{"formula": "C at the asymmetric 61.9° grain boundary (1 -5 5)/(-7 -1 1) (Σ17) in bcc Mo", "case": "lowest arrangement found, 1.41 solute atoms per nm²", "xc": "r2SCAN", "shortest C-Mo distance [Å]": 2.08, "mean Bader charge of the C solute atoms [e]": -1.57, "mean Voronoi volume of the C solute atoms [Å³]": 10.6}